{"compound": "amorphous InGaZnO4 of low density (5.24 g/cm³)", "system": "Ga atom (bonded to 4 O; 2.48 Å from the defect) at interstitial H (charge +1; as a hydroxyl; nearest metals Ga at 2.5 Å, Zn at 2.5 Å, Zn at 2.9 Å, In at 3.1 Å and In at 3.4 Å)", "method": "LAK on r2SCAN geometries", "remark": "such values missed their lab check; a learned potential made the glass", "gallium-71 quadrupolar coupling C_Q [MHz]": -15.3}
{"compound": "heavily doped SiGe (F-43m) with 3.12% substitution of Si by Ga ([Ga] = 7.3×10²⁰ cm⁻³)", "system": "ordered alloy, periodic array of neutral dopants, at the undoped r2SCAN lattice, no spin-orbit coupling", "method": "HSE06 on r2SCAN geometries", "remark": "not checked against measurements", "number of free holes per dopant atom": 1, "theoretical Eg (undoped host) [eV]": 1.091}